DFT results

Within PBEsol on HSE06 geometries, W on Hf's site next to Zr on Hf's site in monoclinic HfO2 (space group P21/c) (charge +1, spin 1/2, about C1 symmetry, nucleus: Hf with 7 O at 2.04 to 2.28 Å, 3.41 Å from the atom with the most spin) is found to have a Voronoi spin population of the atom of 0.010 electrons.
Within r²SCAN on HSE06 geometries, the F_C–Ti_Si complex in 4H-SiC (4H polytype, charge 0, spin 1/2, on the hexagonal site of Si and the quasi-cubic site of C, about Cs symmetry, nucleus: Si with 3 C at 1.86 to 1.93 Å, 2.88 Å from the atom with the most spin, mean of 2 alike) is found to have a Voronoi spin population of the atom of 0.105 electrons.